* Co3PtPd2O6 in C2/m, No. 12: DFT (LDA) mean separation ⟨d⟩ between palladium and its 2 closest neighbors 1.973 angstrom, mean separation ⟨d⟩ between platinum and its 2 closest neighbors 1.964 angstrom